Computed values

LAK on r²SCAN geometries predicts that an O atom (bonded to 2 In and 2 Zn at 1.94 to 2.41 Å) in low-density a-InGaZnO₄ model with ρ = 5.24 g·cm⁻³ (melt-quench model no. 4, without defects) (remark: such values missed their lab check; a learned potential made the glass) has an electric quadrupole coupling constant C_Q of the O-17 nucleus of 2.43 MHz.